DFT results

cubic CdIn3SbTe4 (No. 205) / r2SCAN+rVV10 / magnetic moment: 0.0 μ_B/atom
cubic Fe2AlSi (No. 225) / DFT-r2SCAN (remark: the magnetic order is undecided) / magnetic moment: 0.1 μ_B/atom
tetragonal Zn4CrON4 (No. 82) / r2SCAN+rVV10 / magnetic moment: 0.0 μ_B/atom
orthorhombic antiperovskite Ba3GeO / DFT-r2SCAN / magnetic moment: 0.0 μ_B/atom
V9S (Cmcm) / DFT-r2SCAN / magnetic moment: 0.0 μ_B/atom
tetragonal BaSm2WON4 (No. 140) / DFT-r2SCAN (remark: 4f moments left out) / magnetic moment: 0.0 μ_B/atom
tetragonal Cs3RbRa4Bi4Te4O24 (No. 111) / DFT-r2SCAN / magnetic moment: 0.0 μ_B/atom
monoclinic TlTiTaO6 (No. 14) / r2SCAN+U / magnetic moment: 0.0 μ_B/atom
Nb2CCl2 MXene (No. 164) / r2SCAN+rVV10 / magnetic moment: 0.0 μ_B/atom
cubic Ba7LaZn4W4O24 (No. 215) / DFT-r2SCAN (remark: the magnetic order is undecided) / magnetic moment: 0.0 μ_B/atom
CuAu3Al2 (Pmn21) / DFT (LDA) / magnetic moment: 0.0 μ_B/atom
Rb2Sr2GeNb2O10 (I4/mmm) / DFT-r2SCAN / magnetic moment: 0.0 μ_B/atom
CoCu49Ge6 (Pmm2) / DFT-r2SCAN (remark: the magnetic order is undecided) / magnetic moment: 0.0 μ_B/atom
monoclinic Ba24LaO25 (No. 5) / DFT-r2SCAN (remark: the magnetic order is undecided) / magnetic moment: 0.0 μ_B/atom
monoclinic Tl2Sr11Zn23O36 (No. 6) / DFT-HSE06 / magnetic moment: 0.0 μ_B/atom
Hf15SnGe16 (Cm) / DFT-r2SCAN / magnetic moment: 0.0 μ_B/atom
monoclinic Ac3BiS3 (No. 9) / r2SCAN+rVV10 / magnetic moment: 0.0 μ_B/atom
tetragonal LaReOsSi2 (No. 119) / DFT-r2SCAN / magnetic moment: 0.0 μ_B/atom
orthorhombic TiFeGe (No. 62) / DFT-r2SCAN / magnetic moment: 0.7 μ_B/atom
fcc palladium / DFT-r2SCAN / magnetic moment: 0.4 μ_B/atom
hexagonal Y3TaS7 (No. 186) / DFT-r2SCAN / magnetic moment: 0.0 μ_B/atom
SrGa2Te4 (I422) / r2SCAN+rVV10 / magnetic moment: 0.0 μ_B/atom
monoclinic GaSi3C3N (No. 6) / DFT-r2SCAN / magnetic moment: 0.0 μ_B/atom
tetragonal K3Al12O4N10 (No. 121) / r2SCAN+rVV10 / magnetic moment: 0.0 μ_B/atom
tetragonal CsTi4Ta6In4 (No. 123) / DFT-PBEsol / magnetic moment: 0.0 μ_B/atom
triclinic GdPd15Se31Cl (No. 1) / r2SCAN+rVV10 (remark: the magnetic order is undecided) / magnetic moment: 0.1 μ_B/atom
hexagonal BaAu2Sn (No. 194) / DFT-r2SCAN / magnetic moment: 0.0 μ_B/atom
orthorhombic Ga4As2O9 (No. 26) / DFT-r2SCAN / magnetic moment: 0.0 μ_B/atom
orthorhombic Zr3NiPt2In2Te (No. 44) / DFT-PBEsol / magnetic moment: 0.0 μ_B/atom
tetragonal Li2ZnGeTe4 (No. 121) / r2SCAN+rVV10 / magnetic moment: 0.0 μ_B/atom
CsLiPt8Cd2In13 (P-4m2) / r2SCAN+rVV10 / magnetic moment: 0.0 μ_B/atom
monoclinic Ta17C9N10 (No. 12) / DFT-r2SCAN / magnetic moment: 0.0 μ_B/atom